Computed values

| Crystal | Space group | Theory | Result |
|---|---|---|---|
| Ti6RhPt5 | C2/m | DFT-r2SCAN | magnitude of the spin contribution to the titanium magnetic moment in the presence of SOC 0.56 μ_B |
| Rb₄CeY₃Te₈ | R3̄m | r2SCAN+rVV10 | magnitude of the spin contribution to the cerium magnetic moment in the presence of SOC 1.03 μ_B; total spin magnetic moment with spin-orbit coupling 0.99 μB per formula unit |
| YAmO₄ | R3̄m | DFT-r2SCAN | magnitude of the spin contribution to the americium magnetic moment in the presence of SOC 3.90 μ_B; magnitude of the spin contribution to the oxygen magnetic moment in the presence of SOC 0.14 μ_B; total spin magnetic moment with spin-orbit coupling 3.86 μB per formula unit |
| Ba₂ZnUSe₅ | Cmc2₁ | r2SCAN+rVV10 | magnitude of the spin contribution to the uranium magnetic moment in the presence of SOC 1.84 μ_B |
| PbFe₂F₈ | I4̄2m | r2SCAN+U | magnitude of the spin contribution to the iron magnetic moment in the presence of SOC 4.02 μ_B |
| Na₂ZnU₂(C₂O₄)₆·4H₂O | P1̄ | r2SCAN+U | magnitude of the spin contribution to the uranium magnetic moment in the presence of SOC 1.66 μ_B |
| Cs₂NaGdAt₆ | Fm3̄m | r2SCAN+rVV10 | magnitude of the spin contribution to the gadolinium magnetic moment in the presence of SOC 6.98 μ_B; total spin magnetic moment with spin-orbit coupling 6.99 μB per formula unit |
| NaNpBr4 | Imma | r2SCAN+U | magnitude of the spin contribution to the neptunium magnetic moment in the presence of SOC 3.63 μ_B |
| Li₂SrUCl₈ | Cmmm | r2SCAN+U | magnitude of the spin contribution to the uranium magnetic moment in the presence of SOC 1.76 μ_B; total spin magnetic moment with spin-orbit coupling 1.89 μB per formula unit |
| Ba₃MgU₂O₉ | P3̄m1 | r2SCAN+U | magnitude of the spin contribution to the uranium magnetic moment in the presence of SOC 0.82 μ_B |
| Tl₃AgMn₂Br₉ | P3̄m1 | r2SCAN+U+rVV10 | magnitude of the spin contribution to the silver magnetic moment in the presence of SOC 0.15 μ_B; magnitude of the spin contribution to the manganese magnetic moment in the presence of SOC 4.36 μ_B; total spin magnetic moment with spin-orbit coupling 9.01 μB per formula unit |
| Rb₂MnGeI₆ | P1 | r2SCAN+U+rVV10 | magnitude of the spin contribution to the manganese magnetic moment in the presence of SOC 4.47 μ_B |
| Cs₂Pd₃USe₆ | Fmmm | r2SCAN+rVV10 | magnitude of the spin contribution to the uranium magnetic moment in the presence of SOC 1.75 μ_B; total spin magnetic moment with spin-orbit coupling 1.90 μB per formula unit |
| Ca₃Pu₂MoN₆ | C2/m | DFT-r2SCAN | magnitude of the spin contribution to the plutonium magnetic moment in the presence of SOC 3.62 μ_B; magnitude of the spin contribution to the molybdenum magnetic moment in the presence of SOC 0.87 μ_B |
| CmSiBO₅ | P3₁ | DFT-r2SCAN | Cm spin moment magnitude (with SOC) 6.29 μ_B; total spin magnetic moment with spin-orbit coupling 2.28 μB per formula unit |
| Ti₂Mn₃Sb₂ | R3m | DFT-r2SCAN | magnitude of the spin contribution to the titanium magnetic moment in the presence of SOC 1.33 μ_B; total spin magnetic moment with spin-orbit coupling 6.68 μB per formula unit |
| UO₂At | Cmcm | r2SCAN+rVV10 | magnitude of the spin contribution to the uranium magnetic moment in the presence of SOC 0.81 μ_B |
| Cs₂ReCl₅F | I4mm | r2SCAN+rVV10 | magnitude of the spin contribution to the rhenium magnetic moment in the presence of SOC 1.31 μ_B |
| neptunium trichloride | P6₃/m | r2SCAN+U | magnitude of the spin contribution to the neptunium magnetic moment in the presence of SOC 3.66 μ_B; total spin magnetic moment with spin-orbit coupling 3.88 μB per formula unit |
| HfZrCo₂ | P4/mmm | DFT-r2SCAN | magnitude of the spin contribution to the hafnium magnetic moment in the presence of SOC 0.19 μ_B; magnitude of the spin contribution to the zirconium magnetic moment in the presence of SOC 0.20 μ_B; magnitude of the spin contribution to the cobalt magnetic moment in the presence of SOC 1.46 μ_B; total spin magnetic moment with spin-orbit coupling 1.96 μB per formula unit |
| Ta₅VW₄ | P4/mmm | DFT-r2SCAN | magnitude of the spin contribution to the vanadium magnetic moment in the presence of SOC 1.51 μ_B |
| Tl₂NpW₃O₁₂ | R3̄m | DFT-r2SCAN | magnitude of the spin contribution to the neptunium magnetic moment in the presence of SOC 2.39 μ_B; total spin magnetic moment with spin-orbit coupling 2.84 μB per formula unit |
| Cr₂Rh₉Ir | P4/mmm | DFT-r2SCAN | magnitude of the spin contribution to the chromium magnetic moment in the presence of SOC 2.73 μ_B |
| W₂Mn₅AlB₂ | P4/mbm | DFT-r2SCAN | magnitude of the spin contribution to the tungsten magnetic moment in the presence of SOC 0.34 μ_B; total spin magnetic moment with spin-orbit coupling 7.23 μB per formula unit |
| Ca₂Y₃NpN₆ | C2/m | DFT-r2SCAN | magnitude of the spin contribution to the neptunium magnetic moment in the presence of SOC 1.73 μ_B |
| SrFe₂IrO₆(O₂) | P1̄ | r2SCAN+U | magnitude of the spin contribution to the iron magnetic moment in the presence of SOC 3.76 μ_B; magnitude of the spin contribution to the iridium magnetic moment in the presence of SOC 0.88 μ_B |
| Rb₃ScPa₂Te₆ | C2/m | r2SCAN+rVV10 | magnitude of the spin contribution to the scandium magnetic moment in the presence of SOC 0.27 μ_B; magnitude of the spin contribution to the protactinium magnetic moment in the presence of SOC 1.28 μ_B |
| WCr₇ | R3̄m | DFT-r2SCAN | magnitude of the spin contribution to the tungsten magnetic moment in the presence of SOC 0.78 μ_B; magnitude of the spin contribution to the chromium magnetic moment in the presence of SOC 2.36 μ_B |
| MnSb2O6 | C2/m | r2SCAN+U | magnitude of the spin contribution to the manganese magnetic moment in the presence of SOC 4.04 μ_B |
| NaPaSe₂ | R3̄m | r2SCAN+rVV10 | magnitude of the spin contribution to the protactinium magnetic moment in the presence of SOC 1.24 μ_B |
| TaCo | P6₃/mmc | DFT-r2SCAN | magnitude of the spin contribution to the cobalt magnetic moment in the presence of SOC 0.34 μ_B; total spin magnetic moment with spin-orbit coupling 0.48 μB per formula unit |
| K4CaPu3O8 | R-3m | DFT-r2SCAN | magnitude of the spin contribution to the plutonium magnetic moment in the presence of SOC 3.96 μ_B; total spin magnetic moment with spin-orbit coupling 13.55 μB per formula unit |